| crystal | space group | case | theory | remark | result |
|---|---|---|---|---|---|
| Mg<sub>2</sub>CdZn<sub>3</sub>S<sub>6</sub> | P3m1 | neutral sulfur vacancy (V<sub>S</sub>) (site 2 of 6), 36-atom simulation cell, with respect to the elemental phases | LDA | - | defect formation energy 4.18 eV |
| Pb<sub>4</sub>SnSe<sub>4</sub>Te | R3m | (11-20) surface plane, 6.5 Å thick film | PBEsol | - | surface energy 0.49 J/m² |
| Al<sub>4</sub>SeS<sub>3</sub> | P3m1 | neutral interstitial selenium (Se<sub>i</sub>), 32-atom simulation cell, with respect to the elemental phases | PET-MAD-S 1.6+D3(BJ) (machine-learned potential) | - | defect formation energy -0.19 eV |
| magnesium oxide | Fm-3m | neutral magnesium vacancy (V<sub>Mg</sub>), 54-atom simulation cell, Mg-rich chemical potentials | PBEsol+D3(BJ) | - | defect formation energy 9.08 eV |
| CdZn<sub>2</sub>S<sub>2</sub>Se | Imm2 | neutral zinc-on-cadmium antisite defect (Zn<sub>Cd</sub>), calculated in a cell of 30 atoms | PBEsol | - | computed widest gap near the Fermi level 1.201 eV; computed gap between filled and empty levels 1.201 eV |
| NaHFCl | R3m | (11-20) surface, 6.1 Å film | PBE0@PBE | - | ionization potential 8.28 eV |
| CoNi<sub>2</sub>Si<sub>6</sub> | P-3m1 | (10-10) surface plane, 6.6 Å thick film | LDA | - | work function 4.94 eV |
| AlBN2 | Cm | neutral B vacancy, 32-atom cell | MS2 | - | net spin moment of the cell 3 μB; largest spin moment on one atom 0.622 μB |
| NaLiTaNbO<sub>6</sub> | R3 | - | PBEsol | - | mean electron mass 1.20 electron masses |
| Ti2HfVO8 | Pm | - | PBE | - | net moment 0.08 μB per atom |
| Al2SeS | Pmn21 | - | PBE | - | lattice constant a 3.748 Å; lattice constant b 9.351 Å; lattice constant c 5.799 Å |
| LiSnCl3 | R3c | neutral Li interstitial, 30-atom cell | PBEsol | doubtful: the run may have ended in a false, metastable or unconverged electronic or spin state | net spin moment of the cell 0.000 μB; largest spin moment on one atom 0.000 μB |